Computed values

| Formula | Case | Functional | Remark | Spin density integrated over the atom's Voronoi cell [electrons] | Spin-up minus spin-down s occupation in the atom's PAW sphere [electrons] | p-projected spin magnetization within the atom's PAW sphere [electrons] | d-projected spin magnetization within the atom's PAW sphere [electrons] |
|---|---|---|---|---|---|---|---|
| baddeleyite-type hafnium oxide | complex formed by a N substitutional on O and a Cu interstitial, charge -1, spin 1/2, on the O site with 4 Hf at a mean 2.20 Å, about C1 symmetry, nucleus: Hf with 7 O at 2.07 to 2.29 Å and 1 Cu at 2.68 Å, 2.68 Å from the atom with the most spin | HSE06 | this charge is never the stable one | 0.167 | 0.002 | 0.004 | 0.140 |